{"formula": "fluorinated anatase TiO2 (101) with 5.2 terminal F per nm² plus 5.2 bridging F per nm²", "case": "Hf atom (bonded to 4 Cl, and to F of the surface) of intact adsorbed HfCl4, coverage 0.86 per nm²", "xc": "r2SCAN+rVV10", "shortest Hf–Cl bond length [Å]": 2.30, "maximum bond distance r_max(Hf–Cl) [Å]": 2.33, "hafnium–fluorine bond distance to the surface [Å]": 2.37, "vertical position with respect to the top non-H surface atom prior to adsorption [Å]": 2.3}